Simulation summary

Q: What does revPBE+D3(BJ) give for a neutral Sb vacancy (site 2 of 4) in Sb4STe5 (P1) (30-atom cell, from the pure elements) (remark: doubtful: it includes the strain energy of another functional's geometry)?
A: The formation energy E_f is 1.95 eV.

Task: estimate the GFN1-xTB (tight binding) result for CSi3 (P-4m2, No. 115).
Answer: DOS near EF (about ±0.4 eV) 0.104 states/eV per atom

Task: estimate the GLLB-SC result for LiAgNb2O6 (R3).
Answer: me* 2.04 m_e

Task: estimate the r²SCAN result for intermetallic VW3 (010) (Cmmm, No. 65) (6.7 Å thick).
Answer: workfunction 4.95 eV

Q: What does r²SCAN give for a neutral tungsten antisite on the molybdenum site (W_Mo) (site 2 of 2) in ordered W0.2Mo0.8C (Amm2, No. 38) (supercell of 30 atoms)?
A: The DOS near EF (about ±0.4 eV) is 0.185 states/eV per atom.

Measurements on HfO2 (P21/c) find a formation enthalpy of -1144.7 kJ/mol (monoclinic, 298 K).
Task: estimate the r²SCAN result for baddeleyite-type HfO2 (remark: doubtful: it includes the strain energy of another functional's geometry).
Answer: E_form -3.80 eV atom⁻¹

Task: estimate the PET-OMat-S (machine-learned potential) result for InGa5Al2P6Sb2 (Fmm2, No. 42).
Answer: Hill-averaged shear modulus GH 37.93 GPa, modulus of elasticity (Hill average) 95.12 GPa, frequency of the highest optical mode at Γ in the computed cell 407.5 1/cm, formation energy referenced to the Pmm2 phases of Ga3AlP3Sb and In3AlP3Sb 1.721 meV atom⁻¹, ν_VRH 0.254 and Vickers hardness HV from an empirical formula 5.728 GPa

Q: What does GGA-PBE give for intermetallic InSn (C2/m, No. 12)?
A: The DOS near EF (about ±0.2 eV) is 0.458 states/eV per atom and the average band velocity magnitude at EF is 13.22 10⁵ m/s.